Calculations on CrMo2Nb3C2N4 (Cm, #8) with r²SCAN+rVV10 yield a V/N of 10.3 Å³ per atom.
With optB88-vdW, we obtain for NbLiTe2 (P63/mmc, #194) a V/N of 23.1 Å³ per atom.